With DFT-HSE06, we obtain for TiPdNiSi (F-43m) an average DOS within approximately ±0.2 eV of the Fermi level of 0.373 states/eV per atom and an average Fermi velocity of 4.491 10⁵ m/s. Calculations on intermetallic ScHf5 (#189) with DFT (LDA) yield an average DOS within approximately ±0.2 eV of the Fermi level of 0.695 states/eV per atom. Calculations on Al3Ni2 (Immm) (-1% biaxial strain in the (100) plane) with DFT-HSE06 (remark: doubtful: it relaxed to a cell whose proportions differ from the given one's by over 8%) yield an average DOS within approximately ±0.2 eV of the Fermi level of 0.269 states/eV per atom, a ΔE vs. the undeformed cell of 1.153 meV per atom and an average in-plane stress (tensile positive) of -1.659 GPa. Calculations on CsCl-type CoFe with DFT-HSE06 yield an average DOS within approximately ±0.2 eV of the Fermi level of 0.129 states/eV per atom, a spin polarization near E_F of 78.16 % and a largest local spin magnetic moment μ_spin of 3.337 μB. Measurements on CoFe (Pm-3m) find an ordered moment of 2.9 μB (for Fe). Calculations on Nb2Ti2CN (#6) with WC yield an average DOS within approximately ±0.2 eV of the Fermi level of 0.492 states/eV per atom. Calculations on the lanthanum zirconium palladium antimonide LaZrPd2Sb2 (#164) with DFT-HSE06 yield an average DOS within approximately ±0.2 eV of the Fermi level of 0.374 states/eV per atom. With DFT-HSE06, we obtain for intermetallic YZrZn2 (#225) an average DOS within approximately ±0.2 eV of the Fermi level of 0.638 states/eV per atom, an average Fermi velocity of 3.583 10⁵ m/s, a G_Hill of 44.84 GPa, a Young's modulus (Voigt–Reuss–Hill average) of 113.9 GPa, a single-crystal elastic constant C11 of 118.0 GPa and a single-crystal elastic constant C12 of 64.83 GPa. Calculations on ZrAuSn2 (P4/mmm) (on the lattice of ZrAuGe2) with DFT-HSE06 yield an average DOS within approximately ±0.2 eV of the Fermi level of 0.337 states/eV per atom.